Calculated properties

orthorhombic CuAl₂PN₄ (No. 62) by DFT-r2SCAN → volume 10 Å^3/atom